Simulation summary

Task: estimate the VASP (PBE) result for a 2:1 mixed CN/CH₃ monolayer on the silicon face of cubic (3C) SiC(111) at a strain of −2.5% (remark: counted from the hydrogen-terminated face).
Answer: induced surface stress Δσ_s -5.54 N/m